Simulation summary

harmonic transition-state theory on r2SCAN+rVV10//rev-vdW-DF2 gives AlF₂I(a) → AlF₂(a) + I(a) on the Al-terminated (110) face of Al₃Ti (remark: the same calculation in rev-vdW-DF2 missed its lab check on barriers) a log10 of the forward rate constant in s⁻¹ (200 °C) of 9.6, a log10 of the forward rate constant in s⁻¹ (300 °C) of 10.2, a log10 of the forward rate constant in s⁻¹ (400 °C) of 10.6, a log10 of the backward rate constant in s⁻¹ (300 °C, per site at unit coverages) of 11.9 and a log10 of the reaction probability per collision from the gas (300 °C) of 0.0.